## WVGeSi3 (Cm)
r2SCAN results
mean V-site bond distance (CN = 10): 2.603 Å